[transition-state theory on HSE06-D3(BJ)//r2SCAN+rVV10] amorphous Al2O3 surface with an OH density of 7.2 nm⁻², reaction Mo(CO)6 → Mo(CO)5* + CO at a full inhibitor layer of HCOOH (bound by HCOOH + OH* → CHO2* + H2O; 4.5 per nm²), less one molecule per cell,, 1.11 nm² supercell, gas pressure 10 Pa (remark: not checked against measurements; one patch of a glass that a learned potential made; the slab has a lower form; with estimated vibrations): log10 of the rate constant of the reaction from the adsorbed state in s⁻¹ (250 °C) = -0.9
[transition-state theory on optB88-vdW//r2SCAN+rVV10] amorphous SiO2 surface with an OH density of 4.1 nm⁻², reaction O-[C3H9Si]* + HfI4 → O-HfI3* + [C3H9Si]I at a full inhibitor layer of (dimethylamino)trimethylsilane (bound by SiMe3(NMe2) + H* → SiC3H9* + C2H7N; 2.8 per nm²), less one molecule per cell,, 1.45 nm² supercell, gas pressure 10 Pa (remark: not checked against measurements; an unconfirmed saddle; one patch of a glass that a learned potential made; the slab has a lower form; with estimated vibrations): log10 of the rate constant of the reaction from the adsorbed state in s⁻¹ (250 °C) = -8.6